{"compound": "Rb2NiBr4Cl2", "space_group": "#139", "system": "substitutional Co impurity at the Ni site, 1 in 4", "method": "DFT-r2SCAN", "ΔE_sub [eV]": 0.00}
{"compound": "SrSi7P10", "space_group": "#1", "system": "substitutional Se impurity at the P site (site 3 of 10), 1 in 20", "method": "MACE-MPA-0 (machine-learned potential)", "ΔE_sub [eV]": 0.17}
{"compound": "RaB2SnO6", "space_group": "R-3", "system": "Pb substituting for Sn, 1 in 7", "method": "DFT-HSE06", "ΔE_sub [eV]": 2.99}
{"compound": "Sc4AsSbBi2", "space_group": "#10", "system": "substitutional Sn impurity at the Sb site, 1 in 4", "method": "DFT-r2SCAN", "ΔE_sub [eV]": 1.23}
{"compound": "Pb6SSe2Te3", "space_group": "P3m1", "system": "Br substituting for Se (site 2 of 2), 1 in 8", "method": "r2SCAN+rVV10", "remark": "doubtful", "ΔE_sub [eV]": -0.16}
{"compound": "TiGeO4", "space_group": "Pmc21", "system": "N substituting for O (next to 2 Ge and 1 Ti), 1 in 16", "method": "DFT (LDA)", "remark": "doubtful: it includes the strain energy of another functional's geometry", "ΔE_sub [eV]": 5.09}
{"compound": "MgCo2P2", "space_group": "I4/mmm", "system": "Fe substituting for Co, 1 in 10", "method": "DFT-r2SCAN", "ΔE_sub [eV]": 0.27}
{"compound": "CsCl-type RhIn", "space_group": "#221", "system": "substitutional Si impurity at the Rh site, 1 in 16", "method": "DFT-r2SCAN", "ΔE_sub [eV]": 2.94}
{"compound": "LaIrSn", "space_group": "#157", "system": "substitutional Zn impurity at the Sn site, 1 in 9", "method": "DFT-PBEsol", "ΔE_sub [eV]": 1.10}
{"compound": "Ni3Ti-type TiPt3", "system": "substitutional Na impurity at the Ti site (site 2 of 2), 1 in 8", "method": "DFT-HSE06", "ΔE_sub [eV]": 3.01}
{"compound": "In2GaAlP4", "space_group": "#38", "system": "substitutional S impurity at the P site (next to 2 Ga and 2 In), 1 in 24", "method": "MACE-MPA-0 (machine-learned potential)", "ΔE_sub [eV]": -0.35}
{"compound": "K2Cu3Ge5O14", "space_group": "#2", "system": "substitutional Pb impurity at the Ge site (site 3 of 3), 1 in 5", "method": "DFT-HSE06", "remark": "doubtful: it includes the strain energy of another functional's geometry", "ΔE_sub [eV]": 3.88}
{"compound": "BeCdSn2As4", "space_group": "I-42m", "system": "Mg substituting for Be, 1 in 5", "method": "DFT-PBEsol", "ΔE_sub [eV]": -0.17}
{"compound": "zinc-blende InP", "space_group": "F-43m", "system": "Bi substituting for In, 1 in 16", "method": "DFT-PBEsol", "ΔE_sub [eV]": 1.68}
{"compound": "GeBi4Te7", "space_group": "#164", "system": "substitutional Ti impurity at the Ge site, 1 in 4", "method": "rVV10", "ΔE_sub [eV]": -0.25}
{"compound": "Cu3VS2Te2", "space_group": "#35", "system": "substitutional Ag impurity at the Cu site (site 2 of 2), 1 in 12", "method": "DFT-PBEsol", "ΔE_sub [eV]": 0.41}